Computed values

Compound & Space group & Method & Result \\
\hline
monoclinic YbGa$_{4}$ & C2/m, No. 12 & r²SCAN & density ρ 7.76 g/cm3 \\
orthorhombic Ba$_{3}$PtSe$_{2}$ & Immm, No. 71 & r²SCAN+rVV10 & b-axis hole effective mass 0.89 m0; hole eff. mass (c direction) 0.92 m0; hole effective mass along the a axis 1.2 m0 \\
orthorhombic Ca$_{4}$InGeN$_{2}$ & Amm2, No. 38 & r²SCAN & Re(ε) at 633 nm 4.4; imaginary part of the dielectric function at 633 nm 6.9 \\
orthorhombic HfTi$_{5}$Ga$_{6}$ & Immm, No. 71 & r²SCAN & mean Bader effective charge Q$_{B}$ of Hf 0.91 e; mean Bader effective charge Q$_{B}$ of Ti 0.95 e; mean Bader effective charge Q$_{B}$ of Ga -0.95 e \\